O3Sr2Zn (101) (Pnma), outermost layer Zn, subsurface O
functional: r²SCAN
computed surface electronic gap: 2.60 eV

HfS3 (Cmcm), (130) surface, ending in S over S and HfS
functional: r2SCAN+rVV10
computed surface electronic gap: 1.23 eV

Cu2MoO4 (110) (Fddd), outermost layer O, subsurface Cu2MoO2
functional: r²SCAN
computed surface electronic gap: 1.46 eV

As2CoO6 (0001) (P-31m), outermost layer a half-occupied layer of Co, subsurface 3 O
functional: r2SCAN+U
computed surface electronic gap: 3.05 eV

BCa3N3 (100) (P4/mmm), outermost layer a half-occupied layer of Ca2N, subsurface CaBN2
functional: r²SCAN
remark: The ionisation energy lies outside the usual range, so it may be wrong
computed surface electronic gap: 0.38 eV

α-potassium yttrium double tungstate (22-1), outermost layer a half-occupied layer of O, subsurface O, KWO, a half-occupied layer of O and YO
functional: r²SCAN
computed surface electronic gap: 3.87 eV

double perovskite CrO6Sr2Ta (110), outermost layer a half-occupied layer of O, subsurface Sr2CrTaO2
functional: r2SCAN+U
computed surface electronic gap: 2.04 eV

disodium manganese diphosphate (001) (P-1), outermost layer NaO, subsurface P
functional: r2SCAN+U
computed surface electronic gap: 3.60 eV

C10H10Cl4MnN2 (C2/c), (110) surface, ending in HCl over Mn
functional: r2SCAN+rVV10
computed surface electronic gap: 0.58 eV

Ba2F8Ru (20-1) (C2/m), outermost layer F, subsurface F and Ba
functional: r²SCAN
computed surface electronic gap: 0.82 eV

monoclinic MnS4Sb2 (10-2), outermost layer S, subsurface S, S and Sb
functional: r2SCAN+rVV10
computed surface electronic gap: 0.60 eV

B2BaF2O6Zn3 (0001) (P-3), outermost layer a half-occupied layer of Ba, subsurface F
functional: r²SCAN
computed surface electronic gap: 4.20 eV

lanthanum oxyselenide (01-11) (P-3m1), outermost layer O, subsurface La
functional: r²SCAN
computed surface electronic gap: 2.51 eV

C10H13O11Pr (P-1), (111) surface, ending in H over H2O
functional: r2SCAN+rVV10
remark: 4f levels left out
computed surface electronic gap: 3.35 eV

C10H12Br4N2Pb (110) (C2/m), outermost layer PbBr2, subsurface 2 H
functional: r2SCAN+rVV10
computed surface electronic gap: 0.74 eV

Be8Na6O11 (100) (P-1), outermost layer 2 Be, subsurface Be
functional: r²SCAN
computed surface electronic gap: 3.88 eV

Ga2SeSi (001) (I-42d), outermost layer a half-occupied layer of Ga, subsurface SiSe
functional: r²SCAN
computed surface electronic gap: 0.95 eV

Na2O8PTmW (011) (Ibca), outermost layer Na, subsurface Tm
functional: r²SCAN
remark: 4f levels left out
computed surface electronic gap: 5.03 eV

KAlTe2 (I4/mcm), (110) surface, ending in half a plane of K over Te
functional: r2SCAN+rVV10
computed surface electronic gap: 2.10 eV

AsO4Sb (011) (P21/m), outermost layer a half-occupied layer of O, subsurface AsO, a half-occupied layer of O and Sb
functional: r2SCAN+rVV10
computed surface electronic gap: 3.27 eV

CrO2F2 (P21/c), (10-1) surface, ending in O over F
functional: r2SCAN+rVV10
computed surface electronic gap: 2.87 eV

AgNiO8S2 (10-2) (P-1), outermost layer O, subsurface O
functional: r²SCAN
computed surface electronic gap: 0.14 eV

Ga7InO12 (110) (P-1), outermost layer 3 O, subsurface InGa3O5
functional: r²SCAN
computed surface electronic gap: 2.79 eV

IrLa2O5 (121) (I4/m), outermost layer O, subsurface O and LaIrO
functional: r²SCAN
computed surface electronic gap: 0.32 eV

lutetium nickelate perovskite (111) (P21/c), outermost layer 3 O, subsurface O
functional: r²SCAN
computed surface electronic gap: 0.00 eV

lithium hexafluorobismuthate (10-14) (R-3), outermost layer a half-occupied layer of F, subsurface a half-occupied layer of F and LiBiF2
functional: r²SCAN
computed surface electronic gap: 3.11 eV

caesium tetrachlorozincate (100) (Pnma), outermost layer Cs, subsurface 2 Cl, Cl, Zn and Cs
functional: r2SCAN+rVV10
computed surface electronic gap: 4.63 eV

Ba2N2Zn (101) (I4/mmm), outermost layer Ba, subsurface N
functional: r²SCAN
remark: The ionisation energy lies outside the usual range, so it may be wrong
computed surface electronic gap: 0.72 eV

M'-lutetium orthotantalate (11-1) (P2/c), outermost layer O, subsurface O, O and TaO
functional: r²SCAN
computed surface electronic gap: 4.28 eV

C4H14Br4N2Pb (P-1), (-111) surface, ending in Br over HBr, 4 H, H2Br, H, C, HBr, N and C2NH3
functional: r2SCAN+rVV10
computed surface electronic gap: 2.88 eV

KHoP4O12 (C2/c), (110) surface, ending in O over Ho
functional: r²SCAN
remark: 4f levels left out
computed surface electronic gap: 5.56 eV

BaFe2O14P4 (001) (P-1), outermost layer a half-occupied layer of Ba, subsurface O
functional: r2SCAN+U
computed surface electronic gap: 2.17 eV